DFT results

According to r2SCAN meta-GGA, the Σ65 (740)[001] symmetric tilt grain boundary in fcc Al has a shortest Al-Al distance of 2.53 Å.